Crystal & Space group & Case & Functional & Remark & Result \\
\hline
Hg3BeS4 & P-43m, no. 215 & at 1 GPa & LDA & - & volume 21.1 Å³ per atom \\
Sc3CP & Cmcm, no. 63 & - & r²SCAN & - & bulk modulus 113 GPa \\
PtCo4W & F-43m, no. 216 & - & HSE06 & doubtful: the run may have ended in a false, metastable or unconverged electronic or spin state; without LO-TO splitting & highest zone-center phonon frequency 324 cm⁻¹ \\
BaYO6I & P312 & - & r²SCAN & - & formation energy -2.18 eV per atom \\
Al2PAs & Pmn2_1, no. 31 & +2.4% uniaxial strain along [010] & PBEsol & - & lattice constant a 3.906 Å; lattice constant b 13.95 Å; lattice constant c 6.431 Å; density 3.031 g/cm³; mean distance to the nearest neighbour 2.402 Å; shortest distance from As to its first shell of neighbours 2.445 Å \\
Mo3Zr & Fm-3m, no. 225 & on the lattice of TiMo3 & PET-OMat-S (machine-learned potential) & - & longitudinal speed of sound in a polycrystal 6.189 km/s; transverse speed of sound in a polycrystal 2.837 km/s; elastic Debye temperature 380.1 K \\
Al3Co2 & P-3m1, no. 164 & +2% biaxial strain in the (11-20) plane & MEAM (force field) & - & volume 14.1 Å³ per atom \\
GaNiLaSi & Cmcm, no. 63 & - & MACE-MPA-0 (machine-learned potential) & - & lowest optical phonon at the zone centre (negative if imaginary) 70.58 cm⁻¹ \\
PtCo4Ti5 & P4/mmm, no. 123 & - & EAM (force field) & doubtful: it relaxed to a cell whose proportions differ from the given one's by over 8% & elastic constant C44 88.84 GPa; Poisson's ratio (Hill average) 0.371 \\
elpasolite cesium sodium scandium chloride & - & - & r²SCAN & - & shear modulus (Hill average) 13.82 GPa; Young's modulus (Hill average) 34.56 GPa; elastic constant C11 44.52 GPa; elastic constant C12 12.37 GPa; elastic constant C44 12.49 GPa \\
Sn4TaS10 & P-3m1, no. 164 & - & rev-vdW-DF2 & - & formation energy -0.62 eV per atom \\
RuO4 (ruthenium tetroxide) & C2/c, no. 15 & -2% biaxial strain in the (100) plane & r2SCAN+D3(BJ) & doubtful & hole mass (harmonic mean over directions) 2.269 m_e \\